Task: estimate the r2SCAN+rVV10 result for monoclinic Y₆As₂Te₃S in C2/m.
Answer: interband contribution to ε2 at 0.5 eV 46, interband contribution to ε2 at 0.75 eV 19, interband contribution to ε2 at 1 eV 6.8, interband contribution to ε2 at 1.25 eV 4.4, interband contribution to ε2 at 1.5 eV 7.8 and interband contribution to ε2 at 2 eV 6.1

Task: estimate the r2SCAN result for orthorhombic Ba₂Ga₃Ge in Fmmm.
Answer: interband contribution to ε2 at 0.5 eV 35, interband contribution to ε2 at 0.75 eV 17, interband contribution to ε2 at 1 eV 11, interband contribution to ε2 at 1.25 eV 14, interband contribution to ε2 at 1.5 eV 19 and interband contribution to ε2 at 2 eV 16

Task: estimate the r2SCAN+rVV10 result for rhombohedral Ba₂ScTaSe₆ in R3̄m.
Answer: interband contribution to ε2 at 0.5 eV 1.1, interband contribution to ε2 at 0.75 eV 2.9, interband contribution to ε2 at 1 eV 5.8, interband contribution to ε2 at 1.25 eV 9.8, interband contribution to ε2 at 1.5 eV 13 and interband contribution to ε2 at 2 eV 8.6

Q: What does r2SCAN give for orthorhombic Y₆Mg₅Zn in Cmmm?
A: The interband contribution to ε2 at 3 eV is 11 and the interband contribution to ε2 at 5 eV is 5.4.